DFT results

rhodium copper telluride (RhCuTe$_4$) (P2/m), [100] axis strained uniaxially by -0.8% by HSEsol => calculated band-gap energy 0.0 eV
Sc$_2$LaH$_3$At$_6$ (Cm), cell parameters taken from LaSc$_2$F$_3$At$_6$ by HSE06+D3(BJ) => calculated band-gap energy 2.7 eV